Calculated properties

formula, case, method, remark, change in the cell's dipole moment on adsorption (positive if its positive end points outward) [e Å], ZPE correction to E_ads [eV], "entropy change on adsorption (harmonic approximation, 250 °C, 1 bar) [J/(mol K)]"
"Si(100)-(2×1), with one H on each dimer atom, carrying the product of Mo(CO)6 → Mo(CO)5* + CO", "H2 adsorbed, A = 1.18 nm² per cell", r2SCAN+rVV10, -, -0.01, 0.03, -58
"amorphous SiO2 with 4.1 OH per nm², carrying the product of O-H* + RuCpEt(CO)2 → O-Ru(C5H5)(CO)2* + C2H6", "H2 adsorbed, A = 1.45 nm² per cell", r2SCAN+rVV10, one patch of a glass that a learned potential made; the precursor's own reaction is doubtful; the slab has a lower form, 0.02, 0.07, -81